DFT results

Compound, Symmetry, Case, Method, Remark, Result
NbSn3S8, Pm, -, rev-vdW-DF2, doubtful, density of states within about 0.4 eV of the Fermi level 0.179 states/eV per atom
N4 V1 Zn4, P-43m, -, DFT (PBEsol), -, magnetic moment 0.11 μB per atom
Bi2 Ga2 In1 Sb1, P3m1, +0.75% biaxial strain in the (0001) plane, vdW-DF-cx, -, "density of states within about 0.2 eV of the Fermi level 0.072 states/eV per atom; energy relative to the unstrained cell 1.062 meV/atom; mean in-plane stress, positive in tension 0.627 GPa"
fcc titanium, -, -, DFT-LDA, -, density of states within about 0.2 eV of the Fermi level 1.584 states/eV per atom; mean Fermi velocity 3.779 10⁵ m/s